Simulation summary

| crystal | symmetry | case | theory | remark | result |
|---|---|---|---|---|---|
| Si₃CGe₂ | P3m1 | neutral Cᵢ defect, 24-atom cell | DFT-LDA | - | DOS near E_F (about ±0.4 eV) 0.226 states/eV per atom |
| YAu₄In | F4̄3m | - | DFT (PBEsol) | - | DOS near E_F (about ±0.4 eV) 0.239 states/eV per atom |
| Pt₁₀GaAlP₂ | Pmmm | neutral Al_Pt defect (site 4 of 4), 28-atom cell | DFT (PBEsol) | - | DOS near E_F (about ±0.4 eV) 0.327 states/eV per atom |
| NiGaS₂Cl₂ | - | two-dimensional crystal | DFT-LDA | - | DOS near E_F (about ±0.4 eV) 0.407 states/eV per atom; largest atomic spin magnetic moment 0.000 Bohr magnetons |
| CoNiCu₂ | I4̄m2 | Fe_Co defect, 20% Fe | RPBE | - | DOS near E_F (about ±0.4 eV) 1.004 states/eV per atom; spin polarization around the Fermi energy -66.33 %; net spin magnetization integrated over the cell 12.02 Bohr magnetons; largest atomic spin magnetic moment 2.772 Bohr magnetons |
| La₃Pd₂ | R3̄ | - | r2SCAN meta-GGA | - | DOS near E_F (about ±0.4 eV) 0.988 states/eV per atom |
| PtCuSn₂ | P6̄m2 | neutral Va_Cu defect, 32-atom cell | DFT (PBE) | - | DOS near E_F (about ±0.4 eV) 0.391 states/eV per atom |
| TiPtS₄ | P3̄m1 | neutral Va_Pt defect, 24-atom cell | optB86b-vdW | - | DOS near E_F (about ±0.4 eV) 0.395 states/eV per atom |
| Ga₆PAs₃Sb₂ | Cm | S_As defect (6-fold site), 16.7% S | DFT (PBE) | - | DOS near E_F (about ±0.4 eV) 0.330 states/eV per atom |
| TiNiSi₄ | P4/mmm | - | r²SCAN+rVV10 | - | DOS near E_F (about ±0.4 eV) 0.303 states/eV per atom |
| WMoN₂ | P6₃/mmc | neutral Va_W defect, under +0.75% of biaxial strain in the (0001) plane (on the ordered crystal's own axes), 32-atom cell | optB88-vdW | - | DOS near E_F (about ±0.4 eV) 0.401 states/eV per atom |
| In₃AsSb₂ | P3m1 | Pb_In defect (next to 3 As and 1 Sb), 16.7% Pb | DFT (PBE) | - | DOS near E_F (about ±0.4 eV) 0.161 states/eV per atom |
| CaF2-type PtGa₂ | - | Al_Ga defect, 1 in 16 | DFT (PBEsol) | doubtful | DOS near E_F (about ±0.4 eV) 0.432 states/eV per atom |
| SnGe7 | Amm2 | neutral Sn vacancy, 32-atom cell | revPBE | - | DOS near E_F (about ±0.4 eV) 0.183 states/eV per atom |
| TiNbRu₄Al₂ | R3̄m | neutral Nb_Ti defect, 32-atom cell | DFT (PBEsol) | doubtful | DOS near E_F (about ±0.4 eV) 0.373 states/eV per atom |
| MgAu₂PbSn₂ | R3m | - | DFT (PBE) | - | DOS near E_F (about ±0.4 eV) 0.396 states/eV per atom |
| Mg₄P₂Se | P4/mmm | neutral Va_P defect, 28-atom cell | PBE+D3(BJ) | - | DOS near E_F (about ±0.4 eV) 0.230 states/eV per atom |
| TiTa2NbC4 | P2/m | B substituting for C (next to 1 Nb, 3 Ta and 2 Ti), 12.5% B | r2SCAN meta-GGA | - | DOS near E_F (about ±0.4 eV) 0.298 states/eV per atom |
| Hf2ZrSTe3Se2 | Cm | - | r²SCAN+D3(BJ) | - | DOS near E_F (about ±0.4 eV) 0.159 states/eV per atom; E_mix (ref. Hf₂ZrSSe₅ and Hf₂ZrSTe₅, both Cm) 6.229 meV per atom |
| Hf2ReS3Se3 | - | sheet | SCAN | doubtful | DOS near E_F (about ±0.4 eV) 0.500 states/eV per atom |
| Si₈GeC₅Sn₂ | P3m1 | - | r2SCAN meta-GGA | - | DOS near E_F (about ±0.4 eV) 0.205 states/eV per atom |
| fluorite-type TiH₂ | - | Fe_Ti defect, 1 in 8 | r2SCAN meta-GGA | - | DOS near E_F (about ±0.4 eV) 0.423 states/eV per atom; spin polarization around the Fermi energy -26.05 %; net spin magnetization integrated over the cell 1.682 Bohr magnetons; largest atomic spin magnetic moment 2.737 Bohr magnetons |
| ZrNi₄Zn | F4̄3m | Nb_Zr defect, 1 in 4 | DFT (PBE) | - | DOS near E_F (about ±0.4 eV) 0.726 states/eV per atom |
| Ti₃Se₄ | P6₃/m | P_Se defect (4-fold site), 1 in 16 | DFT (PBEsol) | - | DOS near E_F (about ±0.4 eV) 0.554 states/eV per atom |
| YTh₃ | Pm3̄m | Sr_Th defect, 1 in 24 | DFT (PBEsol) | - | DOS near E_F (about ±0.4 eV) 1.566 states/eV per atom |
| Hf₄C₃N | Pm3̄m | Y_Hf defect (next to 4 C and 2 N), 6.25% Y | DFT (PBEsol) | - | DOS near E_F (about ±0.4 eV) 0.186 states/eV per atom |
| A15 Nb₃Ge | - | neutral Nb_Ge defect, 32-atom cell | r2SCAN meta-GGA | - | DOS near E_F (about ±0.4 eV) 0.870 states/eV per atom |
| TiNbC₂ | R3̄m | - | WC | - | DOS near E_F (about ±0.4 eV) 0.311 states/eV per atom |
| Ti2NbCAs2 | P3m1 | - | DFT (PBEsol) | - | DOS near E_F (about ±0.4 eV) 0.598 states/eV per atom |
| CuAu-I-type IrMn | - | Ti_Mn defect, 1 in 16 | DFT (PBE) | - | DOS near E_F (about ±0.4 eV) 1.044 states/eV per atom; spin polarization around the Fermi energy 2.84 %; net spin magnetization integrated over the cell 2.91 Bohr magnetons; largest atomic spin magnetic moment 2.732 Bohr magnetons |
| Nb₃As | Pm3̄n | Ge_As defect, 12.5% Ge | TPSS | - | DOS near E_F (about ±0.4 eV) 0.772 states/eV per atom |
| W₃Re | Pm3̄n | - | DFT (PBE) | doubtful | DOS near E_F (about ±0.4 eV) 0.714 states/eV per atom |